1. Cu₂BeGeS₄ in I-42m: Boltzmann equation in r2SCAN proportion of κ_L due to wave-like phonon tunnelling at room temperature (Boltzmann equation, r2SCAN) 2.00 %, max-to-min anisotropy ratio of the phonon thermal conductivity at room temperature from r²SCAN BTE calculations 1.09, r2SCAN BTE phonon thermal conductivity κ_ph in the direction of poorest heat conduction at room temperature 8.69 W/mK, average phonon broadening relative to mode frequency at room temperature from the BTE with the r2SCAN functional 2.10 %, average lattice thermal conductivity at room temperature (r2SCAN) 9.22 W/mK